With DFT-HSE06, we obtain for the (100) surface of tetragonal InAl8 intermetallic (space group I4/mmm) (t_film = 4.4 Å) a work function of 4.31 eV.

With DFT-r2SCAN, we obtain for the (001) surface of Rh2Pt5 (space group C2/m) (18.2 Å film) a work function of 5.29 eV.

Calculations on the (100) surface of tetragonal tungsten silicide (WSi) (space group P4/nmm) (t_film = 11.0 Å) with DFT (LDA) yield a work function of 4.64 eV.

Calculations on the (110) surface of cubic ordered Mg0.5Zn0.5La (space group Fm-3m) (t_film = 13.4 Å) with DFT-HSE06 yield a work function of 3.28 eV.

With HISS, we obtain for the (11-20) surface of rhombohedral SrAu2Cu intermetallic (space group R-3m) (t_film = 11.1 Å) a work function of 3.54 eV.

With DFT-PBEsol, we obtain for the (001) surface of tetragonal Nb2W intermetallic (space group I4/mmm) (t_film = 4.9 Å) a work function of 3.66 eV.

With MS1, we obtain for a (10-10) film of Sc3RuPt2 (about 12 Å thick ({211} on the underlying cubic axes), with Pd for the outermost Pt) a work function of 3.31 eV.

Calculations on the (110) surface of CsCl-type neptunium monotelluride (t_film = 13.1 Å) with DFT-PBEsol yield a work function of 3.33 eV.

With MS-PBEl, we obtain for the (110) surface of Mg4ScZn5 (space group P4/mmm) (9.2 Å film) (remark: doubtful: the cells may differ in a second way, such as a distortion that only some of them made, so their differences needn't come from the stated change) a work function of 3.70 eV.

Calculations on the (001) surface of TaRh (space group Pmma) (9.6 Å film) with DFT-HSE06 yield a work function of 4.64 eV.

With DFT-r2SCAN, we obtain for the (010) surface of orthorhombic VWAsP (space group Pmn21) (t_film = 11.4 Å) a work function of 4.86 eV.

Calculations on the (001) surface of Ti3MoPt (space group Cmcm) (4.4 Å film) with r2SCAN+SOC yield a work function of 4.33 eV.

With DFT-PBEsol, we obtain for the (110) surface of ZrPtCuAl (space group F-43m) (8.9 Å film) a work function of 4.04 eV.

Calculations on the (110) surface of tetragonal La5NS4 (space group I4/mmm) (t_film = 8.6 Å) with r2SCAN+rVV10 yield a work function of 2.05 eV.

With r2SCAN+D3(BJ)-ATM, we obtain for the (11-20) surface of rhombohedral MgPt2Zn2Ga2 intermetallic (space group R-3m) (t_film = 4.3 Å) a work function of 4.11 eV.

With DFT-PBEsol, we obtain for the (110) surface of YScAgZn (space group F-43m) (7.3 Å film) a work function of 3.57 eV.

With DFT-HSE06, we obtain for the (001) surface of orthorhombic BaIrIn2 intermetallic (space group Cmcm) (t_film = 4.0 Å) a work function of 3.19 eV.

Calculations on the (101) surface of tetragonal TaV2Mn3 intermetallic (space group P4/mmm) (t_film = 8.3 Å) with DFT-r2SCAN yield a work function of 4.04 eV.

With r2SCAN+SOC, we obtain for the (001) surface of orthorhombic BaZnSn2 intermetallic (space group Cmcm) (t_film = 4.7 Å) a work function of 3.59 eV.

Calculations on the (111) surface of WO2 (space group Fm-3m) (14.1 Å film) with DFT-r2SCAN yield a work function of 3.49 eV. In the lab, WO2 (P21/c) shows a work function of 4.95 eV.

Calculations on the (110) surface of Pt5PdCu4 (space group P4/mmm) (7.7 Å film) with DFT-PBEsol yield a work function of 5.37 eV.

With BEEF-vdW, we obtain for the (11-20) surface of rhombohedral cobalt platinum germanide (CoPtGe4) (space group R-3m) (t_film = 6.1 Å) a work function of 4.82 eV.

With DFT-r2SCAN, we obtain for the (11-20) surface of Y2PtTe (space group R-3m) (8.2 Å film) a work function of 3.44 eV.

With DFT-r2SCAN, we obtain for the (100) surface of orthorhombic RuIn3 intermetallic (space group Pnma) (t_film = 7.3 Å) a work function of 4.08 eV.

With DFT-r2SCAN, we obtain for the (100) surface of orthorhombic ordered Ge2.5Si1.5C (space group Imm2) (t_film = 5.4 Å) (remark: doubtful: the cells may differ in a second way, such as a distortion that only some of them made, so their differences needn't come from the stated change) a work function of 4.83 eV.

With DFT-PBEsol, we obtain for a sheet of Ni5GaSe2 a work function of 4.72 eV.

Calculations on the (001) surface of Sc4BBi2 (space group I4/mmm) (7.5 Å film) with DFT-HSE06 yield a work function of 2.76 eV.

Calculations on the (100) surface of Co3Pd (space group I4/mmm) (3.6 Å film) with DFT-HSE06 (remark: doubtful: the run may have ended in a false, metastable or unconverged electronic or spin state) yield a work function of 4.49 eV.

Calculations on the (101) surface of SrCo2Sb2 (space group I4/mmm) (8.0 Å film) with DFT-PBEsol yield a work function of 4.38 eV.

With DFT-r2SCAN, we obtain for the (100) surface of monoclinic potassium silver fluoride (KAgF5) (space group C2/m) (t_film = 4.2 Å) a work function of 8.85 eV.

Calculations on a (110) slab of Ca2PdAu intermetallic (roughly 10 Å in thickness, outermost Ca sites occupied by Ba) with DFT-PBEsol yield a work function of 2.02 eV.

Calculations on the (101) surface of tetragonal La4PdNi intermetallic (space group P4/mcc) (t_film = 4.7 Å) with HSE03 yield a work function of 2.71 eV.